Simulation summary

Compound  Symmetry  System  Functional  Remark  Result
Pb₅STe₄  I4/mmm  -  PET-MAD-S 1.6 (machine-learned potential)  -  volume 33.5 Å³ per atom
As₂P₅I₃  Cm  -  PBE+D3(BJ)  doubtful  density of states within about 0.2 eV of the Fermi level 0.270 states/eV per atom
Ru₂TaTi  P4/mmm  -  GGA-PBE  -  energy of formation -0.53 eV per atom
Mo₂WNbS₈  Pmm2  -  GFN1-xTB (tight binding)  -  density of states within about 0.4 eV of the Fermi level 0.320 states/eV per atom; shear modulus (Hill average) 24.68 GPa; Young's modulus (Hill average) 64.35 GPa; Poisson's ratio (Hill average) 0.304
K4ZnBiAs  R3m  -0.5% biaxial strain in the (10-10) plane  HSE06@PBE  -  theoretical band gap 0.98 eV
MnZrSi  Pmc2₁  -  GGA-PBE  -  net moment 0.00 μB per atom
TaTiSi₄  F222  biaxial ε_∥ = +2%, (010) plane  r²SCAN  -  longest distance from Si to its first shell of neighbours 3.281 Å; strain normal to the (010) plane -0.547 %
Cr₂Cd₃Si₄O₁₄  C2  -  PBE+U  -  largest spin moment on one atom 2.890 μB